Computed values

At the r²SCAN level, InGaZnO4 (R3m) with V on 11.1% of the In sites (1.4×10²¹ cm⁻³) (crystal with Ga and Zn in separate layers, periodic array of neutral dopants, at the undoped r2SCAN lattice, site symmetry m, no spin-orbit coupling) (remark: not checked against measurements; another form is close in energy, and other methods may prefer it; the relaxation didn't fully converge; one dopant per cell can't show mixed charge states) shows a number of free carriers per dopant atom in the host bands of 0.00.